Calculated properties

With DFT (r2SCAN), we obtain for the BeHg<sub>3</sub>S<sub>4</sub> (100) surface (I-42m) (t<sub>film</sub> = 14.0 Å) a γ<sub>surf</sub> of 0.5 J/m^2.
Calculations on the Ti<sub>5</sub>Te (100) surface (Cmmm) (t<sub>film</sub> = 8.1 Å) with hybrid DFT (HSE06) yield a WF of 3.9 eV.